compound  system  theory  remark  result
Zn on the Si sublattice at the (131) twin in C54 TiSi2  1.37 solutes/nm², a < b < c setting  PBEsol + Landauer transport  the same calculation in r2SCAN missed its lab check on pure metals' clean boundaries; may not be converged  specific resistance added to the clean boundary's -0.1 fΩ m²; specific resistance 1.82 fΩ m²; mean electron reflection probability 53.1 %; Landauer conductance per area 0.2917 ×10¹⁵ S/m²
Ge  substitutional Pd atom, neutral charge state  r²SCAN + T-matrix  not checked against measurements; the change in the bonds probably reaches beyond the atoms calculated; rough, as its electronic state depends on the k-points; rough, as an atom is too loosely held to be harmonic; rough, as its distortion may be an artifact of one k-point  lowest resonant phonon-scattering frequency (sharp or broad, from the scattering phase shifts) 0.70 THz